Computed values

| Crystal | Symmetry | System | Method | Remark | Result |
|---|---|---|---|---|---|
| CuIr(010) surface | C2/m | 8.0 Å thin film | HSE06 | - | work function 4.6 eV |
| Ni5SrP2(100) surface | Immm | 9.1 Å thin film | optPBE-vdW | - | work function 3.9 eV |
| NiCr4 | Fmmm | - | HSE06 | doubtful: it includes the strain energy of another functional's geometry | formation energy 0.9 eV/atom |
| Hf2VSnSe8 | P2/m | sheet, 2 layers | HSE06+D3(BJ) | not the ground state | net magnetic moment 0.1 μB/atom |
| Sn2Si6C7Ge | R3m | neutral Ge interstitial, vs. pure elements, 48 atoms/cell | r²SCAN+SOC | doubtful: it includes the strain energy of another functional's geometry | formation energy 2.7 eV |
| Ge2Si | Pmm2 | neutral Si vacancy (site 3 of 4), 48-atom cell | BEEF-vdW | - | computed gap between filled and empty levels 0.000 eV |
| Ga2In5P5As2 | Imm2 | neutral In vacancy defect (site 4 of 5), vs. pure elements, 28 atoms/cell | AM05 | doubtful: it includes the strain energy of another functional's geometry | formation energy 4.2 eV |
| Hf4CN | I41md | (100) surface, 7.5 Å film | HSE06 | - | computed band gap 0.0 eV |